## HfSnO4 (space group R-3m)
DFT-PBE results
calculated smallest valence-to-conduction band gap at the same k-point: 2.525 eV

## PbSrHf2O6 (space group I-42m)
WC results
calculated band gap: 3.32 eV

## In2Sc2YN5 (space group Immm)
DFT-PBE results
distance from N to its farthest first-shell neighbor: 2.408 Å

## PbSiP2 (space group P3m1), (0001) in-plane biaxial strain of +1.6%
HSEsol results
calculated band gap: 0.84 eV